DFT results

Compound	Symmetry	Case	Theory	Remark	Result
tetragonal Ca2 Co1 N1 Pt1	P4/mmm	neutral N vacancy, 30-site supercell, all Δμ = 0 relative to the elemental phases	DFT-r2SCAN	doubtful: the cells may be in different spin or electronic states, so their differences needn't come from the stated change	formation energy 2.48 eV
rhombohedral Mg2 S1 Te4 Zn3	R3m	(11-20) facet, 4.3-Å-thick slab	DFT-HSE06	-	calculated band gap 3.42 eV
rhombohedral P4 Sb1 Y5	R-3m	(11-20) facet, 4.0-Å-thick slab	DFT-PBEsol	-	calculated band gap 0.70 eV
tetragonal Co2 Mo2 W1	I4mm	(100) facet, 10.8-Å-thick slab	DFT-r2SCAN	-	density of states within about 0.2 eV of the Fermi level 0.741 states/eV per atom; spin polarisation near the Fermi level -21.71 %; largest spin moment on one atom 1.801 μB
monoclinic Co1 Ir8 Rh2	C2/m	(100) facet, 13.2-Å-thick slab	r²SCAN+rVV10	-	work function 4.93 eV
orthorhombic Au2 Ti1 Zn2	Cmcm	-	r²SCAN+SOC	-	formation energy -0.32 eV per atom
monoclinic As1 Ni5	C2/m	(110) facet, 4.1-Å-thick slab	r²SCAN+rVV10	-	calculated band gap 0.00 eV
tetragonal Na2 O4 P1 Tl1	I-42m	(100) facet, 11.2-Å-thick slab	HISS+SOC	-	calculated smallest direct gap 3.989 eV